Simulation summary

Tb₄PTe₃ [#65] by r2SCAN → D_calc 7.81 g/cm³, signed distance to the hull of all other phases (positive above) 13 meV atom⁻¹, electronic density of states at the Fermi level N(E_F) 0.39 per eV per atom
TiW₃ [#71], (010) surface plane, slab: large by RPBE → *CO adsorption energy ΔE from RPBE -2.44 eV